Simulation summary

polar Pca2_1 Hf0.5Zr0.5O2(111) slab between the (0001) faces of two ruthenium electrodes shorted together, 6 cation planes thick, ordered alloy, hcp Ru strained to fit the film, abrupt single-domain model, polarization counted from cubic fluorite, with Nb in place of the metal of the electrode's first plane at its top interface, polarized toward the top interface, at the interface that the polarization points away from by r2SCAN+rVV10 (remark: not checked against measurements; the film became distorted at an interface) => areal density of contacts from the film's O to the electrode's Ru 11.0 per nm², shortest length of contacts from the film's O to the electrode's Ru 1.99 Å, mean length of contacts from the film's O to the electrode's Ru 2.19 Å, areal density of contacts from the film's Zr to the electrode's Ru 17.7 per nm², shortest length of contacts from the film's Zr to the electrode's Ru 2.91 Å, mean length of contacts from the film's Zr to the electrode's Ru 3.41 Å
a shorted capacitor of polar (Pca21) Hf0.5Zr0.5O2 (001) between O-ended RuO2(100) electrodes, 8 cation planes thick, ordered alloy, rutile RuO2 strained to fit the film, abrupt single-domain model, polarization counted from cubic fluorite, with 1/2 O removed for each outermost cation at its top interface, polarized toward the top interface, polarity named as it started, at the interface that the polarization points away from by r2SCAN+rVV10 (remark: not checked against measurements; the film didn't stay uniform, so its phase and any polarization are only the starting ones; the relaxation didn't fully converge; an electrode reconstructed; the film reconstructed here) => areal density of contacts from the film's O to the electrode's Ru 7.6 per nm², shortest length of contacts from the film's O to the electrode's Ru 1.91 Å, mean length of contacts from the film's O to the electrode's Ru 2.00 Å, areal density of contacts from the film's Zr to the electrode's O 3.8 per nm², shortest length of contacts from the film's Zr to the electrode's O 2.05 Å, mean length of contacts from the film's Zr to the electrode's O 2.10 Å